m-zirconium dioxide, La_{Zr}, charge 0, spin 1/2, about C1 symmetry, nucleus: Zr with 7 O at 2.06 to 2.26 Å, 6.83 Å from the atom with the most spin by HSE (remark: a lower, rearranged state exists; the isotropic part lacks core polarization) -> axial hyperfine parameter b of ⁹¹Zr (defined by A∥ = a + 2b) -0.30 MHz